With r²SCAN, we obtain for BeGe20Si10N40 (space group Pm) a formation energy of -0.52 eV per atom. Calculations on BaSrPb2O6 (space group Pmn21) with r²SCAN yield a formation energy of -1.92 eV per atom.